Calculated properties

r2SCAN predicts that monoclinic V5Se4S4 (C2/m, monoclinic) has a shear modulus of 48.4 GPa, a Young's modulus of 118 GPa, a Poisson ratio of 0.22, a density of 4.77 g/cm³, a hydrostatic bulk modulus of 69.7 GPa and a universal anisotropy index of 0.26. r2SCAN predicts that orthorhombic Ba3GeO4 (Pmn2_1, orthorhombic) has a density of 5.58 g/cm³. r2SCAN predicts that MnSc2PuO8 (Cmmm) has an electron mass (along c) of 1.2 m_e, an electron mass (along a) of 1.4 m_e and an electron mass (along b) of 3.0 m_e. r2SCAN predicts that TiCrSi4 (P2) has a plasma frequency of 1.52 eV, a rms Fermi velocity of 1.85 ×10⁵ m/s, a resistivity times mean free path of 43.5 ×10⁻¹⁶ Ω m², a lowest plasma frequency of 1.12 eV, a highest plasma frequency of 1.86 eV and a resistivity times mean free path along best axis of 29.6 ×10⁻¹⁶ Ω m².